## tetragonal YRhIrGe2 in I-4m2
r2SCAN results
R(450 nm): 43 %
R(550 nm): 46 %
R(633 nm): 51 %
R(650 nm): 51 %